First-principles data

- potassium hydrogen carbonate (space group No. 2): DD-RSH-CAM computed minimum direct energy gap less the fundamental gap with the dielectric-dependent range-separated hybrid DD-RSH-CAM 0.21 eV